[r2SCAN+U] MnCu₃O₄ (C2/m, no. 12): density ρ = 5.75 g/cm3, ΔE vs. competing phases = 24 meV per atom
[r²SCAN] Ta₈LaN (I4/mmm, no. 139): cell volume per atom = 18.3 Å^3/atom
[PBE] AlNa₃As₂ (Ibam, no. 72): density ρ = 2.74 g/cm3, ΔE vs. competing phases = -34 meV per atom, E_coh per atom = 2.62 eV atom⁻¹ [experiment: density = 2.8 g/cm³ (orthorhombic, calculated from lattice parameters, X-ray)]
[DD-r2SCANH with spin-orbit coupling] Nb₂Mg₄O₉ (P3̄c1, no. 165): theoretical band gap = 6.46 eV
[r²SCAN] Mn2TiTcO6 (R3): cell volume per atom = 10.9 Å^3/atom
[r²SCAN] TiCuGa (P63/mmc): total magnetic moment per atom = 0.00 μ_B/atom
[r²SCAN] Rb3Pd8Tl4 (R-3m), no spin: heat of formation = -0.08 eV atom⁻¹
[r2SCAN+rVV10] sulvanite-type NbCu₃S₄: total magnetic moment per atom = 0.00 μ_B/atom